Crystal & System & Theory & Remark & Shortest N(adsorbate)-La(surface) bond length [Å] & Largest-magnitude change in F-N bond length on adsorption (signed) [Å] \\
\hline
NF₃ on bare hex-La₂O₃(0001) & undissociated, 0.83 molecules/nm² & r²SCAN+rVV10 & at best metastable, as a reacted form is lower in r2SCAN+rVV10 & 2.92 & -0.006 \\